Simulation summary

* Bi$_2$Te$_3$SeCl$_8$ (P1, no. 1): rev-vdW-DF2 energy of mixing from BiTe2Cl4 and BiSe2Cl4 in the P-1 structure -6.388 meV/atom